Computed values

crystal, symmetry, case, functional, result
CH₇N₇O₄, "Pc, #7", at a pressure of 1 GPa, HSE06+D3(BJ), calculated band gap 3.82 eV
Al₃As₅In₄Sb₂, "R3m, #160", -, PET-MAD-S 1.6 (machine-learned potential), formation energy -0.37 eV/atom
PbGe3Si14C2, Pm, -1% biaxial strain in the (100) plane, PET-MAD-S 1.6 (machine-learned potential), "energy relative to the unstrained cell 2.084 meV/atom; mean in-plane stress, positive in tension -1.821 GPa"
Xe, "Fm-3m, #225", at a pressure of 4 GPa, mTASK, hole mass (harmonic mean over directions) 0.966 m_e